Calculated properties

Within DFT (r2SCAN), Pd6PtCu5 [P2/m] is found to have a minimum palladium–copper bond distance d_min of 2.61 Å and a minimum palladium–platinum bond distance d_min of 2.68 Å.
Within r2SCAN+rVV10, C6H6BIO2 [P-1] is found to have an effective hole mass along a direction 10° from the a axis of 2.2 m_e and a m_h* (11° from b*) of 12 m_e.
Within DFT (r2SCAN), K2Na2F5 [C2/m, #12] is found to have a formation energy relative to the convex hull of 62 meV/atom, a cohesive energy per atom of 3.50 eV per atom and a volumetric mass density of 2.59 g/cm³.
Within DFT (r2SCAN), YScRhCu [F-43m, #216] is found to have a small-sphere absorption in water over the 400–700 nm range of 24 μm²/μm³ and a small-sphere absorption in water over the 700–1350 nm range of 8.5 μm²/μm³.
In2(N2H6)F8·2H2O [P-1, #2] was studied in r2SCAN+rVV10, where its rigidity modulus equals 21.6 GPa, its Young's modulus of elasticity equals 57.1 GPa, its Poisson's coefficient ν equals 0.32, its volumetric mass density equals 3.40 g/cm³, its K equals 47.3 GPa and its universal anisotropy index A^U equals 1.5.
Within r2SCAN+rVV10, C7H6Cu2I2N2 [P21/c, #14] is found to have an electron m* (∥ b) of 2.4 m_e, an electron effective mass at 3° from [101] of 2.6 m_e and an electron effective mass at 8° from [10−1] of 7.7 m_e.
Ba3Ni6V2O8(AsO4)4 [P1] was studied in r2SCAN+U, where its elastic tensor component C11 equals 188 GPa, its elastic tensor component C12 equals 41.4 GPa, its elastic tensor component C13 equals 75.3 GPa, its elastic tensor component C22 equals 66.3 GPa, its elastic tensor component C23 equals 44.9 GPa and its elastic tensor component C33 equals 180 GPa.
Within DFT (r2SCAN), CaPd4Zn2Ga [R-3m, #166] is found to have an unscreened Drude plasma energy of 5.85 eV, a lowest unscreened intraband plasma energy over electric-field directions of 4.82 eV, a ħω of the lowest plasmon of 10.94 eV, a plasmonic quality factor −ε_1/ε_2 at 633 nm of 0.75, a solar absorptance α_s (opaque) of 32 % and a luminous transmittance of a 10 nm thick film of 40 %.
BaHg3Sb [I4mm] was studied in r2SCAN+rVV10, where its average interband contribution to Im(ε) in the 800–2500 nm range equals 22.
Within r2SCAN+U, K3Sr2MoO6 [C2/m, #12] is found to have a hole effective mass along [010] of 41 m_e.
Within r2SCAN+rVV10, Rb2LiU2S6 [C2/m] is found to have a calculated energy gap of 0.1 eV.
Within r2SCAN+U, NiHfAsO6 [P42nm] is found to have a net magnetic moment μ of 0.1 μB/atom.
Rb4IrSbCl12 [P4/mmm, #123] was studied in r2SCAN+rVV10, where its N(E_F) equals 0.23 per eV per atom.
Within DFT (r2SCAN), Ca2Rh3IrGa4 [P-4m2, #115] is found to have a N(E_F) of 0.33 per eV per atom.
Mg3Cu4Ge2 [P-62m, #189] was studied in DFT (r2SCAN), where its ρλ product along the least favorable axis equals 14.3 ×10⁻¹⁶ Ω m².
Sr3Pd4Ga4 [I-43m, #217] was studied in DFT (r2SCAN), where its average QTAIM atomic volume of Sr equals 20.1 Å3, its average QTAIM atomic volume of Pd equals 23.9 Å3 and its average QTAIM atomic volume of Ga equals 21.7 Å3.